First-principles data

single Cl2 molecule on pristine free-standing 2D SiO2 (hexagonal bilayer), in its well within the opening by r2SCAN+rVV10 -> widening of the opening (mean in-plane move of the nearest O atoms away from the guest) 0.04 Å, widening of the opening (mean in-plane move of the nearest Si atoms away from the guest) 0.01 Å
ferroelectric orthorhombic hafnium oxide, pair made of Ti replacing Hf and the H interstitial (Ti_Hf–H_i), charge 0, spin 1/2, about C1 symmetry, nucleus: Hf with 7 O at 2.05 to 2.30 Å, 3.37 Å from the atom with the most spin by DFT-HSE06 (remark: hardly checked against measurements for such a metal; the electron may be partly the host's own; the isotropic part lacks core polarization) -> isotropic ¹⁷⁷Hf hyperfine coupling a 4.79 MHz, axial ¹⁷⁷Hf hyperfine coupling b (A∥ = a + 2b) 0.21 MHz